{"formula": "Ca3Ir4Si4", "sg": "I-42m", "case": "Ag substituting for Ir, 1 in 12", "xc": "MACE-MPA-0 (machine-learned potential)", "substitution energy E_sub [eV]": 1.96}
{"formula": "Cu3Au-type Cu3Pt", "case": "Be-on-Pt substitution (Be(Pt)), substituted fraction x = 1/8", "xc": "DFT (r2SCAN)", "remark": "doubtful: it includes the strain energy of another functional's geometry", "substitution energy E_sub [eV]": 0.58}
{"formula": "Hg2SeTe", "sg": "P3m1", "case": "I substituting for Te (site 1 of 3), 1 in 9", "xc": "PET-OMAD-S+D3(BJ) (machine-learned potential)", "substitution energy E_sub [eV]": -0.74}
{"formula": "211 MAX phase AlTi2C", "case": "Co-on-Ti substitution (Co(Ti)), substituted fraction x = 1/16", "xc": "DFT (r2SCAN)", "substitution energy E_sub [eV]": 2.73}